Simulation summary

| Formula | Space group | Case | Method | Calculated band gap [eV] |
|---|---|---|---|---|
| NaLiSrBr4 | Cm | at 3 GPa | DD-RSH-CAM | 7.29 |
| K5H4Br | Immm | on the lattice of K5H4Cl | HLE17 | 5.13 |
| Ta5V | P4/mmm | +3% uniaxial strain along [110] | HSE06 | 0.00 |
| RuZr2Mg3 | P4/mmm | - | TM | 0.00 |
| ordered BeHg0.5Zn0.5Se2 | Cm | +3.6% shear strain between [100] and [010] | HSE06 | 2.05 |
| AlSc2N3 | C2/m | +2.25% shear strain between [010] and [100] | r2SCAN+rVV10 | 0.70 |
| cubic perovskite BaSiO3 | Pm-3m | - | HSE06 | 3.32 |
| Ca2SrF6 | P-31m | -0.8% biaxial strain in the (0001) plane | HSE06 | 8.89 |
| PbCs2ClBr5 | I4mm | - | TASK | 1.01 |
| AlSI | C2/m | - | HSE06+D3(BJ) | 2.66 |
| AlSrF6 | Fm-3m | +3.6% biaxial strain in the (001) plane, other dimensions held | HSE06 | 0.00 |
| Sn5C2Ge3 | Cm | - | HSE06 | 0.00 |
| SrGeAs2O8 | C2/m | - | GW (G₀W₀@HSE06) | 6.40 |
| SnLaMg | I4/mmm | - | HSE06 | 0.00 |
| Ba3O2Se | P-3m1 | - | r²SCAN | 1.85 |
| Ta6CN2 | P-31m | - | BLYP | 0.00 |